First-principles data

With optB88-vdW//rev-vdW-DF2, we obtain for Si–Br bond scission in adsorbed SiBr on Mo(110) with a Si precoverage of 14.3 × 10^14 cm⁻² (1.12 nm² of surface per periodic cell) (remark: not checked against measurements; the surface itself rearranges; the layer rearranges into a higher form than its reference, and a lower one may exist) a ΔE of reaction with adsorbates at infinite separation of -0.07 eV.